RPBE predicts that a Bi adatom on Cu(111) (remark: the same calculation in r2SCAN+rVV10 missed its lab check on metal adatoms) has an adsorption energy from the free atom (negative if bound) of -2.368 eV.

r2SCAN+rVV10 gives an Al adatom on Mo(100) (remark: this method missed its lab check on metal adatoms; the slab's magnetism may be an artefact) an adsorption energy from the free atom (negative if bound) of -5.015 eV.

RPBE gives a single W adatom on one layer of pseudomorphic Ir on Ru(0001) (remark: the same calculation in r2SCAN+rVV10 missed its lab check on metal adatoms; the added element's arrangement is assumed) an adsorption energy from the free atom (negative if bound) of -6.116 eV.

RPBE gives a single Cu adatom on one layer of pseudomorphic Mo on W(110) (remark: the same calculation in r2SCAN+rVV10 missed its lab check on metal adatoms; the added element's arrangement is assumed) an adsorption energy from the free atom (negative if bound) of -2.902 eV.